Computed values

Calculations on a surface Ir atom (bonded to H and 9 Ir, and to Al of the adsorbate; 1.2 Å below the adsorbate-free surface's top heavy atom; one of 2 alike) beside reacted AlH3(NMe3) (split into C3H11AlN (on Ir and O) and H (on Ir)) on Ir(111), with a quarter layer of O in fcc hollows (2×2) (coverage 0.98 per nm²) with r2SCAN on r2SCAN+rVV10 geometries (remark: other products may be lower) yield a Bader charge of Ir (ground state) of -0.28 e and a Bader charge of Ir (with the core hole, counting its charge) of -0.41 e.
Calculations on an Ir atom inserted into amorphous Na2Si2O5 (q = 0, cell-to-cell mean) with r2SCAN meta-GGA (remark: a learned potential made the glass) yield a Bader charge of Ir (at the transition state of migration) of -0.23 e, a net spin moment (at the transition state of migration) of 1 μB, a distance from Ir to its nearest atom (at the transition state of migration) of 2.00 Å and a strain energy of the glass (at the transition state of migration) of 3.04 eV.